Computed values

1. W(110) (clean surface), surface W atom (bonded to 10 W, and to Mo and Cl of the adsorbate; 0.1 Å above the adsorbate-free surface's top heavy atom; one of 4 alike) beside the adsorbed product of the step MoCl4* → MoCl3* + Cl* (earlier: MoCl5 dissociates at its bond to Cl), adsorption density 0.88 nm⁻²: r2SCAN+rVV10 (remark: the product may have lower forms) min. W-W bond distance 2.65 Å, largest bonded W–W distance 3.22 Å, d(W–Mo_ads) 2.56 Å, d(W–Cl_ads) 2.66 Å